First-principles data

## the intermediate in the aqueous cleavage of the Ga-O bond of Ga(OH)F(H2O)-OGa(OH)2(H2O) (a cluster model of Ga2O3) by HF, 3 further explicit waters, etchant at 1 mol/L, a path on which the metal first binds the new group; at this point: with the bond whole and a new group other than water on the metal
ωB97M-V/SMD//B3LYP-D4 results
Ga(central)–O(leaving) Wiberg index: 0.40
IAO charge on the central Ga atom: 1.37 e
intrinsic atomic orbital (IAO) charge of the departing oxygen: -0.83 e

## the reaction Mo(CH3C(O)CHC(CH2)O)* → Mo* + CH3C(O)CHC(CH2)O* on Mo(321)
r²SCAN+rVV10//rev-vdW-DF2 results
remark: the same calculation in rev-vdW-DF2 missed its lab check
activation energy from the adsorbed reactant: 0.78 eV

## amorphous SiO2 with 4.1×10¹⁴ OH/cm², reaction O-Si(nPr)Cl2* + H2O → O-Si(nPr)Cl(OH)* + HCl (co-reactant's ligand exchange; following O-H* + Si(nPr)Cl3 → O-Si(nPr)Cl2* + HCl; the grafted Si is bonded to one O of the surface), 1.45 nm² slab cell
transition-state theory on HSE06-D3(BJ)//r²SCAN+rVV10 results
remark: r2SCAN+rVV10 missed its lab check on barriers; a lower path may exist; one patch of a glass that a learned potential made
log₁₀ of the first-order rate constant for reaction from the adsorbed state, in s⁻¹, at 300 °C: 4.1
log₁₀ of the first-order rate constant for reaction from the adsorbed state, in s⁻¹, at 400 °C: 5.2

## hydrogen interstitial (H_i) in amorphous In-Ga oxide with In:Ga = 3:1, +1 charge state, OH with O bonded to In×3 (2.12/2.28/2.30 Å), d(H···O) = 1.84 Å to the next O
DFT-r2SCAN results
remark: a learned potential made the glass; this method's wavenumbers just missed their lab check
O-H stretching frequency in the harmonic approximation: 3335 1/cm
d_O-H: 0.987 angstrom
net charge on H by Bader partitioning: 0.61 e